Simulation summary

Nb3Se (space group No. 223)
functional: r²SCAN
formation enthalpy: -0.23 eV/atom

TaCuGe (space group No. 194)
functional: r²SCAN
c-axis resistivity scaling figure of merit (ρ_0λ): 8.691 10⁻¹⁶ Ω m²

TiRh4Zn2Ge (space group No. 123)
functional: r²SCAN
average DOS within approximately ±0.2 eV of the Fermi level: 0.284 states/eV per atom

ScSb2Se2S2Br (space group No. 12)
functional: PBEsol
formation enthalpy: -0.86 eV/atom

NaICl2 (space group No. 15), +2% biaxial strain in the (001) plane
functional: HSE06
longest Na bond length in the first coordination shell: 3.050 Å
strain along the (001) plane normal: -1.544 %

Hg4CdSeTe4 (space group No. 160)
functional: PET-OMat-S+D3(BJ) (machine-learned potential)
lowest ω_opt(Γ) (< 0 if imaginary): 15.06 1/cm

WPd3 (space group No. 139), +1% uniaxial strain along [110]
functional: PBEsol
average volume per atom: 14.6 Å³/atom

Cd2WMoN4 (space group No. 187)
functional: r2SCAN-L
average DOS within approximately ±0.2 eV of the Fermi level: 0.112 states/eV per atom

L21 TiPd2Sn
functional: PET-OMat-S (machine-learned potential)
lowest ω_opt(Γ) (< 0 if imaginary): 83.72 1/cm

Cs2SeI4 (space group No. 139), -2.4% biaxial strain in the (001) plane
functional: r2SCAN+D3(BJ)
ε(0): 7.1

CuPt-ordered Ga2PAs, +1% biaxial strain in the (0001) plane, other dimensions held
functional: r²SCAN
computed lowest direct bandgap: 1.310 eV
experiment: GaP0.5As0.5 (alloy, F-43m): smallest direct gap = 2.04 eV (polycrystal, 1e+17 carriers per cm³, 300 K, electroreflectance)

SiGeN2O (space group No. 1)
functional: PET-OMat-S (machine-learned potential)
remark: without LO-TO splitting
maximum zone-center phonon frequency (no LO-TO splitting): 917 1/cm